Computed values

According to DFT (PBE), Ta2O5 (Pbam) has an E − E(Pmm2) of 15.29 meV atom⁻¹.
According to PBE+U, Pb₂ZrTiO₆ (P4mm) (remark: doubtful: it includes the strain energy of another functional's geometry) has an E − E(Pmm2) of -6.83 meV atom⁻¹.
According to AM05, Sr₂ZrTiO₆ (P4mm) has an E − E(Pmm2) of 3.38 meV atom⁻¹.